DFT results

iron cobalt silicide FeCoSi [Pnma, No. 62], at 5 GPa by r²SCAN -> N(E) within ~0.4 eV of E_F 0.640 states/eV per atom, electron spin polarization in an energy window around E_F -43.58 %, maximum site-projected spin moment 2.537 Bohr magnetons
LaRuIrAsP [C222] by BLYP -> N(E) within ~0.4 eV of E_F 0.530 states/eV per atom
NaLaNiCuAs2 [P-6m2, No. 187], (0001) in-plane biaxial strain of -0.8% by GGA-PBEsol -> N(E) within ~0.4 eV of E_F 0.510 states/eV per atom, E(ε) − E(0) 1.665 meV/atom, average in-plane normal stress (+ tensile, − compressive) -1.706 GPa
Bi2SbS4 [Imma], -2% uniaxial strain along [100] by BEEF-vdW -> N(E) within ~0.4 eV of E_F 0.319 states/eV per atom
iron gallium oxide FeGaO4 [P2_1/c, No. 14] by vdW-DF-cx (remark: not the ground state) -> N(E) within ~0.4 eV of E_F 0.382 states/eV per atom, electron spin polarization in an energy window around E_F -0.77 %, maximum site-projected spin moment 2.083 Bohr magnetons
Cr2CdC [Cm], spins parallel by rVV10 -> N(E) within ~0.4 eV of E_F 0.893 states/eV per atom, electron spin polarization in an energy window around E_F 0.83 %
zirconium chromium gallium carbide ZrCrGaC [P3m1, No. 156] by HSE -> N(E) within ~0.4 eV of E_F 0.244 states/eV per atom, electron spin polarization in an energy window around E_F -9.50 %, maximum site-projected spin moment 2.489 Bohr magnetons
zirconium vanadium selenide Zr3VSe8 [R-3m, No. 166] by rVV10+SOC -> N(E) within ~0.4 eV of E_F 0.403 states/eV per atom, maximum site-projected spin moment 1.275 Bohr magnetons, maximum absolute m_orb over all atomic sites 0.053 Bohr magnetons
Ag3Rh3Ir6Al4 [Cm] by r²SCAN -> N(E) within ~0.4 eV of E_F 0.809 states/eV per atom
Nb2SeS [Cm, No. 8], (001) in-plane biaxial strain of +2% by AM05 -> N(E) within ~0.4 eV of E_F 0.675 states/eV per atom
tantalum tungsten sulfide TaW3S8 [Imm2, No. 44], at 3 GPa by optB88-vdW -> N(E) within ~0.4 eV of E_F 0.247 states/eV per atom
Zr2Pt2Se5Te3 [Pm, No. 6], +1.6% strain along [100], no Poisson relaxation by r²SCAN+rVV10 -> N(E) within ~0.4 eV of E_F 0.226 states/eV per atom, E(ε) − E(0) 1.773 meV/atom, uniaxial stress σ (positive in tension) 1.437 GPa